Calculated properties

C (Fd3̄m), lithium interstitial at the Lomer edge dislocation, Burgers vector 1/2⟨110⟩, line along ⟨110⟩, glide plane (001), core structure: 5/7 ring, one defect per 10.1 Å of line
functional: HSE06 on r2SCAN geometries
remark: not checked against measurements; the crystal between the cell's cores is strongly sheared
thermodynamically stable defect charge state at the core, midgap Fermi level: 0.00 e
lowest-formation-energy charge state in the bulk crystal, EF at midgap: 1 e
core-site defect level (+1/0) above bulk Ev: 2.48 eV
core-site defect level (0/-1) above bulk Ev: 3.01 eV

cubic In₂O₃, Rh incorporated on the In sublattice (Rh_In), charge +1, spin 1/2, on the In site with 6 O at a mean 2.18 Å, about Ci symmetry, nucleus: In with 6 O at 2.13 to 2.24 Å, 3.34 Å from the atom with the most spin, mean of 2 alike
functional: HSE06
remark: the isotropic part lacks core polarization
¹¹⁵In isotropic hyperfine constant: -10.2 MHz
anisotropic ¹¹⁵In hyperfine interaction constant b (A∥ = a + 2b): 0.32 MHz

Mo(110) with no preadsorbed species, band of the rock of CH2 bonded to C and three Mo (one mode per cell) at the reacting site before the step Et* → CH2=CH2* + H* (earlier: Et is adsorbed alone), 1.1 nm² cell
functional: r2SCAN+rVV10
remark: not checked against measurements
IR intensity per cell from the dynamic dipole normal to the surface: 0.0 km/mol

the gas-phase dissociation TaO(OH)(OtBu)2⁺ → TaO(OH)(OtBu) + OtBu⁺ (rearranged)
functional: ωB97M-V//ωB97X-D3(BJ)
remark: not checked against measurements
E_diss at 0 K: 1.80 eV

the reaction N2H4* → 2 NH2* on Ru(0001) precovered with 2.9 tmm per nm², 1.02 nm² cell, tmm: trimethylenemethane
functional: rev-vdW-DF2
remark: this method missed its lab check on clean surfaces' barriers
Ea from the adsorbed reactant: 0.36 eV
reverse activation barrier from the separately adsorbed products: 2.09 eV
ΔETS relative to the clean surface (gas-phase reference for both): 1.13 eV

Ge(110) whose top-layer Ge atoms each carry one H, etch step (*Ge)(*GeH)2GeBr + Br(g) → (*GeH)2GeBr2 + *Ge• (Br• breaking the Ge-Ge back bond), 1.36 nm² cell
functional: RPBE//r2SCAN+rVV10
remark: not checked against measurements; without the halogen atom's spin-orbit coupling
energy of reaction, separated reactants to product: -0.91 eV

abstraction Al(CH₃CH(CH₃)O)(CH₃)₂ + Br → Al(CH₃C(CH₃)O)(CH₃)₂ + HBr in the gas phase
functional: ωB97X-D3(BJ)
S(products) − S(reactants) at 298 K and 1 bar: 29.6 J/(mol K)
reaction zero-point energy change ΔE_ZPE: -20.6 kJ mol⁻¹

H₂F₃⁻-induced splitting of the Si–N bond of the water-solvated silicon nitride cluster Si(NH₂)(OH)₂-NH₂, 3 further explicit waters, etchant at 1 mol/L, an alternative to the lowest path found, associative path
functional: ωB97M-V/SMD//B3LYP-D4
remark: this method missed its lab check; ωB97M-V's Si-N barriers are far below those from measured etch rates
overall free-energy barrier ΔG‡ (25 °C, largest climb from the reactants or any earlier minimum): 33.3 kJ mol⁻¹

amorphous HfO2 between W(110) electrodes with 6.2 more O per nm², O atom (bonded to 4 Hf at 2.11 to 2.32 Å; 2.5 Å from the defect's centre; 3.5 Å into the amorphous HfO2 from the electrode's outer plane) at H on O's site (1.3 Å outside the electrode's outer plane) in a stack
functional: r²SCAN
remark: one small model of the interface; the stack has a lower, rebuilt form
oxygen net charge from Bader partitioning of the ground-state density: -1.35 e
increase in electron population on the core-hole atom from states within about 1 eV of the Fermi energy: 0.00

Pb₂ZrTiO₆ (R3m), Au incorporated on the Zr sublattice (Au_Zr)
functional: HSE06
remark: this charge state isn't settled
closest gold–oxygen distance, charge state -1: 1.97 angstrom
gold displacement from the lattice site in the -1 charge state: 0.22 angstrom
closest gold–oxygen distance, charge state -3: 1.95 angstrom
gold displacement from the lattice site in the -3 charge state: 1.15 angstrom

amorphous indium gallium zinc oxide with an atomic ratio of In:Ga:Zn = 2:1:3, O atom (bonded to 2 In, 1 Ga and 1 Zn at 1.87 to 2.25 Å), defect-free, quenched sample 5
functional: HSE06 on r2SCAN geometries
remark: such values missed their lab check; a learned potential made the glass
¹⁷O C_Q: 3.32 MHz

V_N near the Si₃N₄/GaN(11̄00) interface, 1.6 Å into the GaN from interface 2, at a site bonded to 4 Ga
functional: HISS
remark: one site in one model; a metastable level in HSE06; the same calculation in HSE06 missed its lab check
E(+2/+1) − EV, with EV of GaN: 1.11 eV